Simulation summary

- Nb2CuSn (P4/mmm, no. 123): HSE12s density of states within about 0.2 eV of the Fermi energy 0.378 states/eV per atom, stiffness matrix element C11 183.8 GPa, stiffness matrix element C12 186.3 GPa, stiffness matrix element C13 109.8 GPa, stiffness matrix element C33 250.7 GPa, stiffness matrix element C44 106.1 GPa
- MoRu (Pm-3m): DFT-PBEsol (remark: doubtful) density of states within about 0.2 eV of the Fermi energy 1.948 states/eV per atom, DOS spin polarization near EF 16.41 %, largest atomic spin magnetic moment 0.315 μB